Simulation summary

When the (0001) surface of Zr6CO in R32 (ending in O over 3 Zr and, on the other side, ending in 3 Zr over C, 3 Zr and C) is calculated with r2SCAN meta-GGA, the average surface energy is 1.80 J/m² and the isotropic part of the mean tensile surface stress is 0.8 N/m.

We ran r2SCAN meta-GGA on the (100) surface plane of BaGd2O4 in Fd-3m, #227 (terminated by half a plane of Ba over 2 O) and found that its average surface energy is 0.94 J/m², its filled surface-state position with respect to the VB maximum is 0.22 eV, its energy separation of unfilled surface states below the conduction-band bottom is 0.45 eV and its isotropic part of the mean tensile surface stress is 0.3 N/m.

When the (0001) surface plane of WCoP2 in P63/mmc, #194 (terminated by Co over P and, on the other side, terminated by P over W) is calculated with r2SCAN meta-GGA, the average surface energy is 2.54 J/m² and the isotropic part of the mean tensile surface stress is 2.7 N/m.

We ran r²SCAN+U on the (001) surface plane of CaNiCoF6 in P42nm, #102 (terminated by 2 F over Ni and, on the other side, terminated by 2 F over Co) and found that its average surface energy is 0.85 J/m², its energy separation of unfilled surface states below the conduction-band bottom is 0.88 eV and its isotropic part of the mean tensile surface stress is -0.4 N/m.